Computed values

Crystal  Case  Method  Remark  Result
gas-phase ion-pair formation e⁻ + SnCp(OH) → SnCp⁺ + OH⁻ + e⁻  -  ωB97M-V//ωB97X-D3(BJ)  not checked against measurements  thermochemical threshold energy at 0 K 7.42 eV
Sc on the Al site at the Σ11 (113)[1-10] symmetric tilt grain boundary in L1_2 Al3Sc  antisite on the Al sublattice, 3.8 Å from the boundary plane, areal density 1/1.11 nm⁻²  r2SCAN  not checked against measurements  segregation energy from a substitutional site in bulk Al3Sc (negative if bound) -0.23 eV
amorphous InGaZnO4 with a low mass density of 5.53 g cm⁻³  O atom (bonded to 2 Ga and 1 Zn; 3.18 Å from the defect) at interstitial H (charge +1; as a hydroxyl; nearest metals Ga at 2.4 Å, Ga at 2.6 Å, Zn at 2.6 Å, Zn at 2.9 Å and Ga at 3.0 Å)  LAK on r2SCAN geometries  such values missed their lab check; a learned potential made the glass  quadrupole coupling C_Q of ¹⁷O 5.15 MHz
fcc Ir Σ7 (321)[-111] symmetrical tilt boundary containing N  solute coverage of one atom per 0.83 nm²  r2SCAN  not checked against measurements  free-surface segregation energy from an interstitial site in bulk Ir (negative if bound) (solute at its most stable site on either fracture surface) -3.23 eV